MgO [Fm-3m], (110) surface, 16.3 Å slab, with a stepped cut in a cell of 4.20 × 5.93 Å, for the Mg atom 1.46 Å below the outermost atom
functional: DFT-r2SCAN
Bader charge: 1.66 e
shortest Mg-O distance: 2.02 Å

combined attack of HF and H$_3$O⁺ on a Si(NH$_2$)$_3$-N(CH$_3$)$_2$ cluster representing SiCN with Si–N bond rupture in aqueous medium, 3 additional explicit water molecules, 1 M preassociated etchant, associative pathway
functional: ωB97M-V/SMD//B3LYP-D4
remark: this method missed its lab check
Gibbs energy of the reactant complex relative to the separated reactants (25 °C): -58.4 kJ/mol
Gibbs energy of the first transition state relative to the separated reactants (Si-F forms, 25 °C): -51.8 kJ/mol
Gibbs energy of the intermediate relative to the separated reactants (adduct, 25 °C): -137.4 kJ/mol
Gibbs energy of the second transition state relative to the separated reactants (Si-N breaks, 25 °C): -92.1 kJ/mol
Gibbs energy of the product complex relative to the separated reactants (25 °C): -219.3 kJ/mol

ligand-exchange equilibrium [Hf(OH)$_4$(H$_2$O)$_2$] + H$_3$PO$_4$ ⇌ [Hf(HPO$_4$)(OH)$_2$(H$_2$O)$_3$] + H$_2$O in water, ligand, in any protonation state: phosphate
functional: ωB97M-V/C-PCM//B3LYP-D4 with no outer waters
remark: not checked against measurements, and ωB97M-V/SMD's mean absolute error on binding constants is 8.1 log units
log10 of the equilibrium constant at 25 °C: 9.4

thermal ALD of Rh on Rh(211) using sequential pulses of Rh(C$_2$H$_4$)$_2$(acac), O$_2$ and H$_2$, doses: 10 Pa for 2 s then 100 Pa for 10 s then 100 Pa for 10 s, with 5 s purges, acac: acetylacetonate
functional: a mean-field microkinetic model on optB88-vdW//rev-vdW-DF2 (worse than guessing on published processes)
remark: this model missed its lab check; every site acts as a step edge in the model; the model has no sink for the precursor's carbon, so any that stays limits growth; saturation is unsure, as dense layers rebuild the surface
lowest temperature of the ALD window (scanned from 50 to 400 °C): 75 °C

HfN [Fm-3m], randomly placed H atoms on N sites, 2.9 per 100 lattice sites, or 6% of the N sites, atoms at rest, averaged over directions
functional: r²SCAN + Kubo-Greenwood on PBEsol geometries
remark: not checked against measurements
residual resistivity: 29.1 μΩ cm
residual resistivity per defect concentration: 10 μΩ cm per % of sites

(111) surface of iridium with 25% of its fcc hollows occupied by oxygen in a 2×2 superstructure, reacted Br2 (split into 2 × Br (on Ir)), at a coverage of 0.98/nm²
functional: r²SCAN on r²SCAN+rVV10 geometries
remark: other products may be lower
work function with the adsorbate: 6.09 eV

Ti-substituted SnO$_2$ (P42/mnm, Sn-site dopant fraction x = 4.17%, N_Ti = 1.1×10²¹ cm⁻³), neutral dopants on a regular lattice, r2SCAN cell of the dopant-free crystal, SOC off
functional: TASK on r²SCAN geometries
remark: not checked against measurements
calculated band gap of the undoped host: 2.653 eV
calculated gap between the doped cell's filled and empty bands (at the sampled k-points): 2.760 eV

clean AlN(10$\bar{1}$0), N atom (bonded to 2 C and Si, and to Al of the surface; one of 2 alike) of intact adsorbed SiH(NMe2)3, at a coverage of 1.08/nm²
functional: r²SCAN on r²SCAN+rVV10 geometries
remark: at best metastable, as a reacted form is lower
Bader charge of N (ground state): -1.59 e
Bader charge of N (with the core hole, counting its charge): -1.37 e
adsorbate's gain of Bader electrons with the core hole (which overstates the charge transfer): 0.15

ZrO$_2$ (zirconium oxide) [No. 137], interstitial silver (Ag$_{i}$), optimal growth conditions for doping, Ag at 0 eV on a chemical-potential scale where the pure element is 0
functional: r²SCAN with HSE06 band edges
remark: a lower state may be missing; not checked against measurements
formation energy with Fermi level at valence band top (charge +3): -1.07 eV
formation energy with Fermi level at valence band top (charge +2): 0.43 eV
formation energy with Fermi level at valence band top (charge +1): 1.95 eV
formation energy with Fermi level at valence band top (charge 0): 7.17 eV
formation energy with Fermi level at valence band top (charge -1): 12.04 eV
formation energy with Fermi level in mid gap: 4.80 eV

monoclinic (P21/c) Hf0.5Zr0.5O2 with Lu on 12.5% of the cation sites and compensating vacancies on 3.12% of the O sites, stress-free, one quasi-random Hf14Zr14Lu4O62 cell
functional: DFT-HSE06
remark: not checked against measurements
calculated band gap (counting any defect levels): 5.19 eV

an isolated pair of neutral S and Ar atoms, lowest electronic state found, relative to the separate atoms
functional: scalar-relativistic CCSD(T)
remark: not checked against measurements
interaction energy (1.3 Å apart): 21.24 eV
interaction energy (1.4 Å apart): 13.63 eV
interaction energy (1.5 Å apart): 8.857 eV
interaction energy (1.6 Å apart): 5.865 eV
interaction energy (1.8 Å apart): 2.842 eV
interaction energy (2 Å apart): 1.713 eV

α-GeTe [R3m], interstitial Pd
functional: DD-RSH-CAM
remark: a lower state may be missing; a further charge may be stable; this method missed its lab check
only stable charge: 0.00 e

isolated neutral K–Kr diatomic system, classical trajectories on the repulsive branch of the lowest potential curve found, K impinging on stationary Kr, laboratory impact energy
functional: scalar-relativistic r²SCAN
remark: not checked against measurements
nuclear stopping cross section (at 147 eV): 288 eV Å²
nuclear stopping cross section (at 440 eV): 484 eV Å²
nuclear stopping cross section (at 1467 eV): 762 eV Å²
nuclear stopping cross section (at 4400 eV): 1100 eV Å²

the aqueous cleavage of the Ge-Si bond of Ge(OH)3-SiH3 (a cluster model of SiGe) by F⁻, 3 further explicit waters, etchant at 1 mol/L, associative path
functional: LC-ωPBE-D3(BJ)/SMD//B3LYP-D4
remark: this method missed its lab check; ωB97M-V's barriers for Ge and SiGe are far above those from measured etch rates
Gibbs energy barrier at 25 °C (largest rise from the reactants or any minimum reached first): 160.1 kJ/mol
log10 of the Eyring rate per bond in s⁻¹ (25 °C, 1 mol/L of etchant): -15.3

reactant complex of the gas-phase ligand exchange Ni(CH2CHCH2)Cp + Al(CH3)3 → Ni(CH2CHCH2)(CH3) + Al(CH3)2Cp, multiplicity: singlet
functional: ωB97X-D3(BJ)
entropy at 298 K and 1 bar relative to the separated reactants: -176.3 J/(mol K)
total Hirshfeld charge on the first reactant's atoms: 0.18 e

CuAu-I AlGaAs$_2$, interstitial zinc (Zn$_{i}$), ordered alloy, chemical potentials referenced to the elemental phases
functional: rev-vdW-DF2 with HSE06 band edges
remark: a lower state may be missing; not checked against measurements
formation energy with Fermi level in mid gap: 2.28 eV
most stable charge with Fermi level in mid gap: 1 e

loss of one H atom from adsorbed CH$_3$CCH$_3$ to the surface, forming CH$_3$CCH$_2$* and H*, on Al-terminated Al$_3$Ti(110)
functional: harmonic transition-state theory on RPBE//rev-vdW-DF2
log10 of the forward rate constant in s⁻¹ (200 °C): 0.2
log10 of the forward rate constant in s⁻¹ (300 °C): 2.5
log10 of the forward rate constant in s⁻¹ (400 °C): 4.0
log10 of the backward rate constant in s⁻¹ (300 °C, per site at unit coverages): 5.0

interstitial H in amorphous Ga-Zn-O with an Ga/Zn atomic ratio of 5/1, 174-atom model no. 3, E$_F$ = E$_{CBM}$, chemical potential from ½H$_2$
functional: HSE06 (relaxed in HSE06)
remark: a learned potential made the glass; not checked against measurements
formation energy at the most stable site (charge +1): -0.35 eV
formation energy at the most stable site (charge -1, counting only the hydride at -1): 0.08 eV

the gas-phase dissociation CrO2(OH) → CrO2 + OH
functional: r²SCAN-D4//ωB97X-D3(BJ)
remark: not checked against measurements; the double hybrid and the other functionals disagree
bond dissociation energy at 0 K: 4.38 eV

a-Al$_2$O$_3$ (7.2 OH/nm²), reaction O-H* + Zr(NMe2)4 → O-Zr(NMe2)3* + HNMe2 (Zr(NMe2)4 = tetrakis(dimethylamido)zirconium), 10 Pa gas pressure, 1.11 nm² cell
functional: transition-state theory on ωB97M-V//r²SCAN+rVV10
remark: r2SCAN+rVV10 missed its lab check on sticking probabilities; crowded by its periodic images; includes a surface proton's move; one patch of a glass that a learned potential made; the slab has a lower form
log10 of the net rate per site in s⁻¹, ignoring competing reactions (150 °C): 4.2
log10 of the net rate per site in s⁻¹, ignoring competing reactions (250 °C): 4.1
log10 of the net rate per site in s⁻¹, ignoring competing reactions (350 °C): 4.1
log10 of the net rate per site in s⁻¹, ignoring competing reactions (450 °C): 4.1

GaN in the sodium chloride structure with Be occupying 6.25% of the cation positions and 2.08% of the N positions left vacant to balance the charge, cell and ions relaxed to zero stress, single Ga$_{45}$Be$_3$N$_{47}$ SQS cell
functional: DFT-r2SCAN
remark: the same calculation in r2SCAN+rVV10 missed its lab check
energy relative to the wurtzite phase: 871.4 meV per formula unit

reaction 2 MoOCl4(g) + 7/6 Si3H8(g) → MoSi2(s) + MoO2Cl2(g) + 3/2 SiCl4(g) + 14/3 H2(g)
functional: ωB97M(2) with measured sublimation enthalpies and rev-vdW-DF2's formation energy of the solid
remark: the same calculation in ωB97M-V missed its lab check
reaction enthalpy at 298 K: -7.50 eV

amorphous oxide with a metal composition of In:Ga:Zn = 4:2:3, In atom (bonded to 5 O; to 6 O without the defect; 3.65 Å from the defect) at interstitial H (charge +1; as a hydroxyl; nearest metals Zn at 2.2 Å, Zn at 2.6 Å, In at 2.6 Å, In at 2.7 Å and In at 2.8 Å)
functional: LAK on r²SCAN geometries
remark: such values missed their lab check, which had only other elements; a learned potential made the glass; the sign means little, as η is near 1
quadrupole coupling C_Q of ¹¹⁵In: -234 MHz

one palladium atom on free-standing graphene with a double vacancy whose 4 edge atoms are replaced by oxygen, at the saddle point for penetration through the sheet
functional: r²SCAN+rVV10
distance from the sheet's mid-plane: 1.98 Å
Bader charge of Pd: 0.46 e
Hirshfeld moment of Pd: 0.00 μB
net spin moment: 0 μB
shortest Pd-C distance: 1.90 Å
shortest Pd-O distance: 1.96 Å

heavily boron-doped Si$_3$Ge (P-4m2) with 4.17% silicon-site substitution (1.5×10²¹ cm⁻³), ordered alloy, periodic array of neutral dopants, site beside 4 Si, at the undoped r2SCAN lattice, site symmetry -42m
functional: DFT-r2SCAN
remark: not checked against measurements; another form is close in energy, and other methods may prefer it
linear lattice strain per dopant density: -6.03 Å³
calculated change in the band gap from the dopants' lattice strain alone: -0.065 eV

the reaction SiF2CH3* → SiFCH3* + F* on Ni/Si-terminated NiSi(111)
functional: r²SCAN+rVV10//rev-vdW-DF2
remark: the same calculation in rev-vdW-DF2 missed its lab check
activation barrier from the adsorbed reactant: 0.60 eV

gaseous In(CF3), name: (trifluoromethyl)indium
functional: ωB97M-V//ωB97X-D3(BJ)
root-mean-square radius of the orbital emptied by vertical ionization: 2.0 Å

amorphous InGaZnO4, O atom (neighbours Ga at 1.90 Å (which has 3 O), Ga at 1.94 Å (5 O), Ga at 1.97 Å (4 O); 1.97 Å from the defect) at an O vacancy (charge +1; the missing O was bonded to 2 Ga and 1 Zn; nearest metals Ga at 1.1 Å, Zn at 2.1 Å, Ga at 2.8 Å, Ga at 3.0 Å and Ga at 3.2 Å)
functional: DFT-r2SCAN
remark: a learned potential made the glass; this form is never the stable one in HSE06
net s spin on the atom (in its PAW sphere): 0.006 electrons
net p spin on the atom (in its PAW sphere): 0.066 electrons

clean Si(001)-(2×1), reaction AsH2C(CH3)3(g) → AsHC(CH3)3* + H* (dissociative adsorption) at the two atoms of one dimer (bare Ge and bare Ge), surface cell area 2.36 nm²
functional: r²SCAN+rVV10
As-Ge distance at the transition state (a bond that the reaction forms): 2.44 Å
H-Ge distance at the transition state (a bond that the reaction forms): 2.02 Å
As-H distance at the transition state (a bond that the reaction breaks): 1.69 Å
lower bound on the transition state's imaginary frequency: 720 cm-1

gaseous silanol (SiH3(OH)), Si atom (bonded to 3 H and O), isolated molecule
functional: HSE06 ΔSCF on r²SCAN+rVV10 geometries
core-level Si 2p3/2 binding energy (from the vacuum level, calibrated to one measured line): 107.65 eV
core-level Si 2p3/2 binding-energy shift (relative to Si bonded to 4 H in gaseous SiH4): 0.55 eV

bond scission in a free GeH$_2$(PH$_3$) molecule to form GeH$_2$ and PH$_3$
functional: CCSD(T)//ωB97X-D3(BJ)
remark: not checked against measurements
bond dissociation energy at 0 K: 0.79 eV

N$_2$O adsorbed on low-cristobalite SiO$_2$(101) with a surface Si–CH$_3$ density of 4.9 nm⁻², coverage 0.61 per nm², reacted: CH3N2O (with CH3 from the surface, on Si)
functional: rev-vdW-DF2//r²SCAN+rVV10
remark: not checked against measurements; other products may be lower
reactive adsorption energy from the gas (negative if exothermic): -0.46 eV